DFT results

1. Al₃PAsSb (C222₁, #20), under 3 GPa pressure: PET-OMat-S+D3(BJ) (machine-learned potential) cell volume per atom 23 Å^3/atom